rock-salt TiN (space group Fm-3m), +1.6% uniaxial strain along [111], other dimensions held by MEAM (force field) -> elastic strain energy 3.561 meV/atom, uniaxial stress σ (positive in tension) 7.410 GPa
MoSn2 (space group P6222, #180), +1.6% biaxial strain in the (0001) plane, other dimensions held by SevenNet-l3i5 (machine-learned potential) (remark: doubtful: it relaxed to a cell whose proportions differ from the given one's by over 8%) -> elastic strain energy 5.893 meV/atom, mean biaxial stress (tension positive) 2.787 GPa
Sn3Si7 (space group R3m, #160), -1.6% biaxial strain in the (0001) plane by DFT-LDA -> elastic strain energy 6.689 meV/atom, mean biaxial stress (tension positive) -2.955 GPa
NaH2AlCO5 (space group Imma, #74), -1% uniaxial strain along [001] by PET-OMat-S (machine-learned potential) -> elastic strain energy 0.219 meV/atom, uniaxial stress σ (positive in tension) -0.703 GPa
Sc2GeSi (space group Amm2), +1% biaxial strain in the (001) plane, other dimensions held by MACE-MPA-0 (machine-learned potential) -> elastic strain energy 2.730 meV/atom, mean biaxial stress (tension positive) 2.291 GPa
Ga4AlP5 (space group Imm2, #44), -3.6% biaxial strain in the (001) plane, other dimensions held by PET-OMat-S (machine-learned potential) -> elastic strain energy 32.15 meV/atom, mean biaxial stress (tension positive) -7.408 GPa
HfSiO4 (space group Cmmm), +2.4% biaxial strain in the (001) plane by DFT (PBE) -> elastic strain energy 14.94 meV/atom, mean biaxial stress (tension positive) 9.336 GPa
Ge2Si (space group I-4m2), +2% biaxial strain in the (001) plane, other dimensions held by DFT-LDA -> elastic strain energy 9.502 meV/atom, mean biaxial stress (tension positive) 3.421 GPa
cubic CsO4Cl (space group F-43m, #216), +1.2% biaxial strain in the (111) plane by DFT (PBE) -> elastic strain energy -0.024 meV/atom, mean biaxial stress (tension positive) 0.169 GPa
TlTaO4 (space group Cmc21), -0.8% biaxial strain in the (001) plane by MACE-MPA-0 (machine-learned potential) -> elastic strain energy 1.218 meV/atom, mean biaxial stress (tension positive) -1.686 GPa
GeSi3 (space group R3m, #160), +1% biaxial strain in the (0001) plane by r2SCAN meta-GGA -> elastic strain energy 2.796 meV/atom, mean biaxial stress (tension positive) 2.126 GPa
WMoS4, 2D form, +1.5% biaxial strain in its plane by GFN1-xTB (tight binding) -> elastic strain energy 5.100 meV/atom, average in-plane stress (tensile positive) 1.742 N/m
Ba2ZrTiO6 (space group P4/mmm, #123), -1% uniaxial strain along [110] by PET-OMAD-S (machine-learned potential) -> elastic strain energy 1.135 meV/atom, uniaxial stress σ (positive in tension) -2.718 GPa
Mg4SnGeSi2N8 (space group P1, #1), -1% uniaxial strain along [001] by MACE-MPA-0 (machine-learned potential) -> elastic strain energy 0.656 meV/atom, uniaxial stress σ (positive in tension) -1.813 GPa
Sn4SiGe5 (space group Imm2, #44), -1.5% uniaxial strain along [010] by MACE-MPA-0 (machine-learned potential) -> elastic strain energy 1.161 meV/atom, uniaxial stress σ (positive in tension) -0.911 GPa
anatase titania (space group I41/amd, #141), -0.5% biaxial strain in the (110) plane by GFN1-xTB (tight binding) -> elastic strain energy 0.349 meV/atom, mean biaxial stress (tension positive) -1.106 GPa
GeSi3C3Sn (space group C2, #5), +4.5% biaxial strain in the (001) plane by DFT (PBEsol) -> elastic strain energy 46.11 meV/atom, mean biaxial stress (tension positive) 11.36 GPa
Ti5NbN6 (space group C2/m), -3% biaxial strain in the (001) plane by CHGNet 0.3.0 (machine-learned potential) -> elastic strain energy 16.95 meV/atom, mean biaxial stress (tension positive) -9.617 GPa
wurtzite magnesia (space group P63mc, #186), -3% biaxial strain in the (11-20) plane by MACE-MPA-0 (machine-learned potential) -> elastic strain energy 10.37 meV/atom, mean biaxial stress (tension positive) -4.160 GPa
Ta2MoC3 (space group C2/m, #12), +1.5% uniaxial strain along [001], other dimensions held by PET-OMat-S (machine-learned potential) (remark: doubtful: the cells may differ in a second way, such as a distortion that only some of them made, so their differences needn't come from the stated change) -> elastic strain energy 3.011 meV/atom, uniaxial stress σ (positive in tension) 6.429 GPa
SnGeSb4Te8 (space group Cm, #8), +1.2% biaxial strain in the (001) plane by PET-OMat-S+D3(BJ) (machine-learned potential) -> elastic strain energy 2.491 meV/atom, mean biaxial stress (tension positive) 0.978 GPa
YSc2In2N5 (space group Immm, #71), +0.8% biaxial strain in the (001) plane by MACE-MPA-0+D3(BJ) (machine-learned potential) -> elastic strain energy 2.032 meV/atom, mean biaxial stress (tension positive) 3.237 GPa
HfZrN2 (space group P4/mmm, #123), +3% biaxial strain in the (100) plane by PET-OMAD-S (machine-learned potential) -> elastic strain energy 28.79 meV/atom, mean biaxial stress (tension positive) 12.88 GPa
Mn6IrPt (space group P-6m2), +0.5% biaxial strain in the (0001) plane by vdW-DF-C09 (remark: doubtful: it includes the strain energy of another functional's geometry) -> elastic strain energy 5.547 meV/atom
AlInGa2O6 (space group P-3m1), +0.75% biaxial strain in the (10-10) plane by DFT (PBE) -> elastic strain energy 0.805 meV/atom, mean biaxial stress (tension positive) 1.731 GPa
Cd2HgTe3 (space group P3m1, #156), +2.25% shear strain between [1-100] and [11-20] by MACE-MPA-0 (machine-learned potential) -> elastic strain energy 0.869 meV/atom, shear component of the stress tensor 0.336 GPa
SnGe3O8 (space group C2/m, #12), +1% biaxial strain in the (001) plane by rigid-ion Morse (force field) -> elastic strain energy 2.831 meV/atom, mean biaxial stress (tension positive) 4.504 GPa
SnGe7 (space group P3m1, #156), +1.5% biaxial strain in the (0001) plane by DFT (PBEsol) (remark: doubtful) -> elastic strain energy 4.374 meV/atom
marcasite-type iron diselenide, +3% uniaxial strain along [001] by DFT (PBE) (remark: doubtful) -> elastic strain energy 8.804 meV/atom, uniaxial stress σ (positive in tension) 5.689 GPa
Y2VPO8 (space group I-4m2, #119), -1% biaxial strain in the (001) plane by r2SCAN meta-GGA -> elastic strain energy 2.179 meV/atom, mean biaxial stress (tension positive) -2.676 GPa
In4O4SeS (space group P-6m2), +1% biaxial strain in the (0001) plane, other dimensions held by SevenNet-0 (machine-learned potential) -> elastic strain energy 2.496 meV/atom, mean biaxial stress (tension positive) 2.461 GPa
HfNbNO3 (space group P21), -0.5% biaxial strain in the (001) plane by DFT (PBEsol) -> elastic strain energy 0.903 meV/atom, mean biaxial stress (tension positive) -2.334 GPa